[PET-OMat-S (machine-learned potential)] MnCoGe [P63/mmc], +1% equibiaxial strain in (0001): volume = 12 Å³ per atom
[SevenNet-0 (machine-learned potential)] Ba8As4OH2 [I4/mmm], +1% uniaxial strain along [001]: energy relative to the unstrained cell = 0.506 meV/atom, uniaxial stress, positive in tension = 0.505 GPa
[DFT (PBE)] TaNbO5 [C2/m], +1% uniaxial strain along [010]: lattice constant a = 13.71 Å, lattice constant b = 7.848 Å, lattice constant c = 3.856 Å, density = 5.903 g/cm³, mean distance to the nearest neighbour = 1.948 Å, shortest distance from Nb to its first shell of neighbours = 1.913 Å
[rSCAN] ordered PtGe0.25Si0.75 [Pm], +1.6% [010] uniaxial strain: density of states within about 0.2 eV of the Fermi level = 0.227 states/eV per atom